Computed values

We ran DFT-PBEsol on tetragonal TiNiSi$_{2}$ (space group P4/mmm) (biaxially strained by +3% in the (001) plane) and found that its lowest Γ-point phonon frequency excluding acoustic modes (imaginary reported as negative) is 99.70 cm⁻¹.
When rhombohedral Sb (space group R-3m) (+2% biaxial strain in the (0001) plane, other dimensions held) is calculated with SCAN (remark: doubtful), the density of states within about 0.2 eV of the Fermi energy is 0.092 states/eV per atom.
We ran DFT-r2SCAN on trigonal SnSSe (space group P3m1) and found that its theoretical min. direct gap is 1.181 eV.
When SnWTe4 (space group P3m1) is calculated with rev-vdW-DF2, the density of states within about 0.2 eV of the Fermi energy is 0.587 states/eV per atom.
When orthorhombic Hf$_{3}$Si$_{3}$N$_{8}$ (space group Imm2) (under an applied pressure of 8 GPa) is calculated with DFT-PBEsol (remark: doubtful), the hole eff. mass (directional harmonic avg.) is 2.420 mₑ.
We ran DFT-PBEsol on tetragonal Cu$_{2}$CN$_{2}$ (space group I4/mmm) and found that its bulk modulus B$_{0}$ is 118 GPa.
We ran DFT-PBE on a sheet of Ni$_{2}$SeTe (uniaxial strain of -1.2% parallel to the shortest primitive vector) and found that its density of states within about 0.2 eV of the Fermi energy is 0.968 states/eV per atom, its E$_{strain}$ is 0.656 meV per atom and its σ$_{2D}$ (uniaxial, tensile positive) is -0.487 N/m.
When W3Re (space group Immm) (+4.5% uniaxial strain along [001], other dimensions held) is calculated with DFT-r2SCAN (remark: without LO-TO splitting), the highest Γ-point phonon frequency is 176 cm⁻¹.
We ran DFT-PBEsol on monoclinic Ti$_{3}$VO$_{8}$ (space group Cm) and found that its unit cell dimension a is 12.09 angstrom, its length of lattice vector b is 3.714 angstrom, its unit cell dimension c is 6.503 angstrom, its volumetric mass density is 3.837 g/cc, its average distance from each atom to its closest neighbor is 1.836 angstrom and its angle between the a and c axes of the conventional cell is 107.1 °.
We ran PET-OMat-S+D3(BJ) (machine-learned potential) on monoclinic Cu$_{2}$H$_{2}$OS (space group Pm) (-0.8% uniaxial strain parallel to [010]) (remark: doubtful: it relaxed to a cell whose proportions differ from the given one's by over 8%) and found that its mean atomic volume is 11 Å^3/atom.
We ran DFT-PBE on PbGaGeH (space group P3m1) and found that its density of states within about 0.2 eV of the Fermi energy is 0.184 states/eV per atom and its average Fermi velocity is 5.773 10⁵ m/s.
We ran DFT-PBEsol on rhombohedral AuLiI$_{2}$ (space group R3m) and found that its hole eff. mass (directional harmonic avg.) is 0.199 mₑ.
When In2PSb (space group P-4m2) is calculated with PET-MAD-S 1.6 (machine-learned potential), the mean atomic volume is 30 Å^3/atom.
When monoclinic Mg$_{2}$Hg$_{2}$Se$_{3}$Te (space group Cm) is calculated with revPBE, the theoretical min. direct gap is 0.460 eV.
We ran DFT-PBE on trigonal BaSb$_{2}$O$_{6}$ (space group P$\bar{3}$1m) (biaxially strained by +1.2% in the (0001) plane) and found that its relative change in the (0001) interplanar spacing is -1.041 %.
We ran DFT-PBEsol on orthorhombic Nb$_{2}$O$_{5}$ (space group Pbam) and found that its electron band mass is 0.73 mₑ. When Nb2O5 (α) is measured, the electron mass is 4 m_e (oxygen-deficient, n-type, Seebeck effect).
When ReMoO6 (space group P4/mnc) is calculated with DFT-PBE (remark: doubtful: it includes the strain energy of another functional's geometry), the E$_{f}$ is -1.7 eV/atom.
We ran DFT-PBE on Sr4SSe3 (space group R-3m) (+0.5% uniaxial strain along [11-20]) and found that its hole eff. mass (directional harmonic avg.) is 0.464 mₑ, its E$_{strain}$ is 0.125 meV per atom and its uniaxial tensile stress (negative in compression) is 0.312 GPa.
We ran DFT-PBEsol on tetragonal Sr$_{2}$MnS$_{4}$ (space group I4/mmm) (+3.6% (001) biaxial strain, out-of-plane dimension fixed) (remark: doubtful) and found that its E$_{strain}$ is 21.09 meV per atom.
When Pb2ZrNbO6 (space group P4/mmm) (+3% uniaxial strain along [001]) is calculated with PET-OMAD-S (machine-learned potential), the E$_{strain}$ is 9.423 meV per atom and the uniaxial tensile stress (negative in compression) is 6.984 GPa.
When rhombohedral HfZr$_{4}$C$_{2}$P$_{3}$ (space group R$\bar{3}$m) is calculated with DFT-PBEsol, the mean atomic volume is 16 Å^3/atom.
We ran DFT (LDA) on Ca3Mn2O7 (space group Cmc21) (+3% uniaxial strain along [001]) and found that its largest local spin magnetic moment μ$_{spin}$ is 2.825 Bohr magnetons.
We ran B3LYP on orthorhombic BaSrHfZrO$_{6}$ (space group Pmmm) (+0.5% uniaxial strain parallel to [001]) and found that its theoretical min. direct gap is 5.402 eV.
We ran HSEsol on SbScAl2O6 (space group R3) and found that its theoretical min. direct gap is 3.895 eV.
When monoclinic IrCoNi$_{2}$Si$_{4}$ (space group Pm) (biaxially strained by -1.5% in the (001) plane) is calculated with DFT-PBEsol, the density of states within about 0.2 eV of the Fermi energy is 0.348 states/eV per atom, the E$_{strain}$ is 6.108 meV per atom and the mean in-plane normal stress in the tension-positive convention is -5.195 GPa.
When trigonal Ga$_{5}$Al$_{3}$S$_{8}$ (space group P3m1) is calculated with PET-MAD-S 1.6+D3(BJ) (machine-learned potential), the polycrystalline shear modulus in the Voigt-Reuss-Hill approximation is 21.49 GPa, the Young's modulus (Voigt–Reuss–Hill average) is 54.22 GPa, the elastic tensor component C$_{11}$ is 121.0 GPa, the elastic tensor component C$_{12}$ is 38.74 GPa, the elastic tensor component C$_{13}$ is 11.28 GPa and the elastic tensor component C$_{33}$ is 39.00 GPa.
We ran DFT-PBE on V2CrCo3Ga2 (space group Pn-3m) and found that its largest local spin magnetic moment μ$_{spin}$ is 1.330 Bohr magnetons.
We ran DFT-PBEsol on monoclinic Co$_{2}$CdZnO$_{4}$ (space group Cm) (remark: not the ground state) and found that its magnetic moment per atom is 0.8 Bohr magnetons per atom.
We ran WC on orthorhombic TaNbO$_{5}$ (space group Pmn2$_{1}$) (+1% uniaxial strain parallel to [010]) and found that its theoretical min. direct gap is 2.729 eV.
We ran HSEsol on C40 MoSi$_{2}$ and found that its theoretical min. direct gap is 1.125 eV.
We ran DFT-r2SCAN on monoclinic ScAl$_{3}$N$_{4}$ (space group Cm) (biaxially strained by +1% in the (100) plane) and found that its theoretical band gap is 3.9 eV.
When tetragonal Ba$_{2}$ZrPbO$_{6}$ (space group P4/mmm) (biaxially strained by +2.4% in the (001) plane) is calculated with DFT-PBE, the mean atomic volume is 16 Å^3/atom.